First-principles data

Task: estimate the r2SCAN+rVV10 result for a-Ta₀.₅₄Hf₀.₄₆Ox (remark: a learned potential made the glass).
Answer: material density 8.399 g cm⁻³, Young's modulus E 116.724 GPa, mean coordination of the cations 6.006, mean bond length ⟨d⟩ 2.030 Å and energy of formation -3.323 eV/atom